Computed values

compound & symmetry & case & method & remark & result \\
\hline
PtAu & P6$_{3}$/mmc & neutral Pt monovacancy ($\mathrm{V_{Pt}}$), platinum-rich, 48 atoms/cell & DFT-r2SCAN & - & formation enthalpy 1.13 eV \\
Cu$_{2}$CdGeSe$_{2}$Te$_{2}$ & Fmm2 & Cu-site Ag ($\mathrm{Ag_{Cu}}$), 25% Ag substitution & DFT-r2SCAN & - & lattice parameter along the a axis 8.512 Å; cell parameter along the b axis 8.595 Å; lattice constant c 11.64 Å; ⟨d⟩ from the doped site to its 4 NNs 2.677 Å; per-atom volume change ΔV/V$_{0}$ 3.120 % \\
Pd8Bi3P & Cm & - & DFT-HSE06 & - & theoretical VBM–CBM gap 0.00 eV \\
(10$\bar{1}$0)-oriented URhIn surface & P$\bar{6}$2m & t$_{film}$ = 6.2 Å & DFT-PBEsol & - & largest single-site spin moment (m$_{max}$) 2.147 μ_B \\
Ga$_{4}$Te$_{2}$SeS & - & atomically thin sheet & r²SCAN+D3(BJ) & - & electron affinity 3.86 eV \\
Al$_{2}$InB$_{3}$P$_{3}$Sb$_{3}$ & P31m & - & DFT-PBEsol & doubtful & ε$_{s}$ 12.3 \\
Sr2PbO4-type cadmium stannate & - & O-site P ($\mathrm{P_{O}}$) (5-fold site), site fraction 1/16 & DFT-PBEsol & - & theoretical HOMO-LUMO gap 0.000 eV \\
(11$\bar{2}$0)-oriented MgZn$_{3}$Se$_{3}$Te surface & R3m & t$_{film}$ = 10.3 Å & HISS+SOC & - & IP 6.11 eV \\
Hf2TiSnS8 & P3m1 & neutral Ti-on-Hf antisite (site 1 of 2), 36-atom cell & r²SCAN+D3(BJ) & - & mean outward NN displacement Δr around the defect -0.078 Å; largest displacement of a host atom 0.080 Å \\
Ir$_{2}$AgZn$_{9}$ & P4/mmm & Zn-site Cd ($\mathrm{Cd_{Zn}}$) (site 1 of 4), site fraction 1/36 & PET-OMat-S (machine-learned potential) & - & substitution energy E$_{sub}$ 0.23 eV \\
CsRbBi$_{2}$H$_{2}$ & P1 & - & MACE-MPA-0+D3(BJ) (machine-learned potential) & doubtful & atomic volume 31.9 Å3/atom \\
InGa$_{6}$P$_{7}$ & P1 & neutral Ga monovacancy ($\mathrm{V_{Ga}}$) (site 2 of 3), 28-atom supercell & DD-r²SCANH & doubtful & net spin magnetic moment per cell 1 μ_B \\
(10$\bar{1}$0)-oriented Pd$_{5}$Sn surface & R32 & t$_{film}$ = 4.2 Å & DFT-HSE06 & - & work function Φ 4.64 eV \\
Ba$_{5}$P$_{4}$ & Cmce & Ba-site K ($\mathrm{K_{Ba}}$) (14-fold site), site fraction 1/20 & r²SCAN+D4 & - & substitution energy E$_{sub}$ 1.50 eV \\
HfTaV2S8 & P2/m & sheet, 1 layer & rev-vdW-DF2 & - & work function Φ 5.76 eV \\
(010)-oriented ordered Mg$_{0.5}$Cd$_{0.5}$Te surface & Cm & t$_{film}$ = 4.6 Å & DFT-HSE06 & - & electron affinity 3.00 eV \\